## Ga2 Ir2 Mg1 (space group P4/mbm), under 1.5 GPa
WC results
density of states within about 0.2 eV of the Fermi level: 0.249 states/eV per atom

## Ag1 Ni2 Sb1 (space group P4/mmm)
HSE results
density of states within about 0.2 eV of the Fermi level: 0.360 states/eV per atom
mean Fermi velocity: 7.831 10⁵ m/s
shear modulus (Hill average): 38.24 GPa
Young's modulus (Hill average): 105.1 GPa
elastic constant C11: 220.2 GPa
elastic constant C12: 71.75 GPa

## Ag6 Au1 (space group R-3m), under 2.5 GPa
r2SCAN+D3(BJ) results
density of states within about 0.2 eV of the Fermi level: 0.265 states/eV per atom

## Co4 Ir1 Ni1 (space group P3m1)
DFT-LDA results
density of states within about 0.2 eV of the Fermi level: 1.212 states/eV per atom
spin polarisation near the Fermi level: -18.23 %
largest spin moment on one atom: 1.598 μB